Within DFT (r2SCAN), an extra In atom in amorphous Y2O3 (charge +3, Fermi level at mid-gap, mean over cells' lowest sites) (remark: not checked against measurements; a learned potential made the glass) is found to have a solution energy (against bulk In) of 0.41 eV and a solution energy (against a free In atom) of -1.99 eV.
the elementary reaction SiHCl<sub>3</sub>* → SiHCl<sub>2</sub>* + Cl* on Si-terminated WSi<sub>2</sub>(112) (tetragonal phase) at a preadsorbed Si coverage of 14.5 nm⁻² (1.24 nm² cell) was studied in harmonic transition-state theory on r2SCAN+rVV10//rev-vdW-DF2 (remark: the same calculation in rev-vdW-DF2 missed its lab check on clean surfaces' barriers; the search may have missed a lower arrangement of the layer; the saddle is mainly another motion than the bond's breaking), where its log10 of the reaction probability per collision from the gas (300 °C) equals -4.2.